r2SCAN + harmonic transition-state theory gives regular O site near the interface between amorphous InGa3Zn2O8 and amorphous HfO2 on top of it (0.9 Å into the amorphous HfO2 from interface 2, total charge +1, reaction: O-H → H on another O, sought towards the channel's middle) (remark: one path at one site in one model; the reactants have a lower arrangement; only H's modes are counted; no tunnelling; not checked against measurements) a forward-rate isotope ratio, H over D, at T = 125 °C of 3.7 and a forward-rate isotope ratio, H over D, at T = 400 °C of 2.4.
r2SCAN + harmonic transition-state theory gives normal Ge-Ge bond near the interface between Ge(001) and GeO2 (1.1 Å into the Ge from interface 1, total charge +1, reaction: Ge-H-Ge → Ge-Ge + H on a nearby anion) (remark: one path at one site in one model; more than one step, with one saddle converged; only H's modes are counted; no tunnelling; not checked against measurements) a forward-rate isotope ratio, H over D, at T = 125 °C of 2.2 and a forward-rate isotope ratio, H over D, at T = 400 °C of 1.7.
r2SCAN + harmonic transition-state theory gives O-vacancy defect near the interface between SiO2 and Si(001) (0.0 Å into the Si from interface 1, total charge 0, reaction: Si-Si + HF → Si-F + H-Si) (remark: one path at one site in one model; an end point may not be fully relaxed; more than one step, with one saddle converged; the path dips below its start; the reactants have a lower arrangement; only H's modes are counted; no tunnelling; not checked against measurements) a forward-rate isotope ratio, H over D, at T = 125 °C of 4.0 and a forward-rate isotope ratio, H over D, at T = 400 °C of 2.5.
r2SCAN + harmonic transition-state theory gives a near-interface Si dangling bond with three C neighbours at nitrided SiO2 on the (0001) and (000-1) faces of 4H-SiC (0.7 Å into the 4H-SiC from interface 1, the Si face, (0001), of 4H-SiC against nitrided SiO2, total charge 0, reaction: Si• + H2 → Si-H + H) (remark: one path at one site in one model; a doubtful saddle; no saddle lies above both ends; only H's modes are counted; no tunnelling; the same calculation in HSE06 missed its lab check) a forward-rate isotope ratio, H over D, at T = 125 °C of 2.7 and a forward-rate isotope ratio, H over D, at T = 400 °C of 1.9.
r2SCAN + harmonic transition-state theory predicts that regular Zn–O bond near the interface between amorphous InGaZn4O7 and amorphous HfO2 on top of it (1.9 Å into the amorphous InGaZn4O7 from interface 2, total charge 0, reaction: Zn-O + H2O → Zn-OH + H-O) (remark: one path at one site in one model; only H's modes are counted; no tunnelling; not checked against measurements) has a forward-rate isotope ratio, H over D, at T = 125 °C of 1.2, a forward-rate isotope ratio, H over D, at T = 400 °C of 1.2, a H/D KIE for the reverse step at 125 °C of 1.1 and a H/D KIE for the reverse step at 400 °C of 1.2.
r2SCAN + harmonic transition-state theory gives Si_2O≡Si dangling bond near the Si(001)/HfO2 interface (0.6 Å into the Si from interface 2, the lower (001) face of Si against HfO2, total charge +1, reaction: Si-H + H in a bond of the channel → bare Si + H2) (remark: one path at one site in one model; only H's modes are counted; no tunnelling; the same calculation in HSE06 missed its lab check) a forward-rate isotope ratio, H over D, at T = 125 °C of 2.3, a forward-rate isotope ratio, H over D, at T = 400 °C of 1.8, a H/D KIE for the reverse step at 125 °C of 2.3 and a H/D KIE for the reverse step at 400 °C of 2.0.
r2SCAN + harmonic transition-state theory predicts that an AsGaIn≡As• centre near the interface of Al2O3 on As-terminated In0.5Ga0.5As(001) (1.3 Å into the In0.5Ga0.5As from interface 1, the upper As-terminated (001) face of In0.5Ga0.5As against Al2O3, total charge 0, reaction: As-H → bare As + H in a nearby bond) (remark: one path at one site in one model; the bonds that change differ from those named; a higher saddle may be missing; only H's modes are counted, with one too many at the saddle; no tunnelling; not checked against measurements) has a forward-rate isotope ratio, H over D, at T = 125 °C of 1.1, a forward-rate isotope ratio, H over D, at T = 400 °C of 1.0, a H/D KIE for the reverse step at 125 °C of 1.1 and a H/D KIE for the reverse step at 400 °C of 1.0.
r2SCAN + harmonic transition-state theory gives dangling bond on a silicon atom with two Si and one O nearest neighbors, in the vicinity of the interface of the Si(001)/SiO2/HfO2 stack (0.6 Å into the Si from interface 1, the upper (001) face of Si against SiO2, total charge 0, reaction: Si• + HCl → Si-Cl + H) (remark: one path at one site in one model; the released atom ends up bonded, not free; only H's modes are counted; no tunnelling; not checked against measurements) a forward-rate isotope ratio, H over D, at T = 125 °C of 3.7 and a forward-rate isotope ratio, H over D, at T = 400 °C of 2.2.
r2SCAN + harmonic transition-state theory predicts that a Si dangling bond (backed by two Si and one O) near the interface of SiO2 on Si0.75Ge0.25(001) strained to Si (0.7 Å into the Si0.75Ge0.25 from interface 2, total charge 0, reaction: Si-H → bare Si + H on a nearby anion) (remark: one path at one site in one model; only H's modes are counted; no tunnelling; the same calculation in HSE06 missed its lab check) has a forward-rate isotope ratio, H over D, at T = 125 °C of 2.1, a forward-rate isotope ratio, H over D, at T = 400 °C of 1.7, a H/D KIE for the reverse step at 125 °C of 4.2 and a H/D KIE for the reverse step at 400 °C of 2.4.
r2SCAN + harmonic transition-state theory predicts that a regular Al-O bond near the interface between a-Al2O3 and the bixbyite-structure In2O3(001) beneath it (2.8 Å into the amorphous Al2O3 from interface 1, total charge 0, reaction: Al-O + H2 → Al-H + H-O) (remark: one path at one site in one model; the bonds that change differ from those named; only H's modes are counted; no tunnelling; not checked against measurements) has a forward-rate isotope ratio, H over D, at T = 125 °C of 2.9, a forward-rate isotope ratio, H over D, at T = 400 °C of 2.3, a H/D KIE for the reverse step at 125 °C of 3.9 and a H/D KIE for the reverse step at 400 °C of 2.4.
r2SCAN + harmonic transition-state theory predicts that O-vacancy defect near the interface of an amorphous HfO2 film on amorphous In3GaZn2O8 (2.9 Å into the amorphous In3GaZn2O8 from interface 1, total charge +1, reaction: H in the O vacancy → the vacancy + H on a nearby anion) (remark: one path at one site in one model; only H's modes are counted; no tunnelling; not checked against measurements) has a forward-rate isotope ratio, H over D, at T = 125 °C of 1.7 and a forward-rate isotope ratio, H over D, at T = 400 °C of 1.5.
r2SCAN + harmonic transition-state theory gives O-vacancy defect near the interface of an amorphous Al2O3 film on amorphous In3GaZn2O8 (0.4 Å into the amorphous Al2O3 from interface 1, total charge +2, reaction: H in the O vacancy + H on a nearby anion → the vacancy + H2) (remark: one path at one site in one model; may include a change elsewhere in the stack; only H's modes are counted; no tunnelling; not checked against measurements) a forward-rate isotope ratio, H over D, at T = 125 °C of 3.5, a forward-rate isotope ratio, H over D, at T = 400 °C of 2.3, a H/D KIE for the reverse step at 125 °C of 2.3 and a H/D KIE for the reverse step at 400 °C of 2.1.